DFT results

r2SCAN run on Zr2CuIn in P4/mmm finished: width of hyperbolic range = 0.00 eV, mean interband ε2 from 800 to 2500 nm = 45
r2SCAN run on GaGePt2Y in P4/nmm finished: width of hyperbolic range = 0.00 eV, mean interband ε2 from 800 to 2500 nm = 41